When a bilayer with TiNBr on top of SnSe2 is calculated with r2SCAN+rVV10, the binding energy per unit area is 11.24 meV/Å², the interlayer distance d is 3.473 Å and the interfacial dipole is -0.017 eV.

When SrCaSi (100)/ScN (100) is calculated with r2SCAN+rVV10, the separation work is 0.65 J/m^2, the minimum distance across the interface d_min is 2.58 Å and the interfacial dipole is -0.87 eV.

When bilayer WCu2Te4 is calculated with r2SCAN+rVV10 (remark: this method failed a lab check: work of separation), the interfacial work of separation is 0.358 J/m^2.

When P63/mmc Hf(10-10) on Fm-3m CdO(100) is calculated with r2SCAN+rVV10, the minimum distance across the interface d_min is 1.97 Å and the interfacial dipole is 0.53 eV.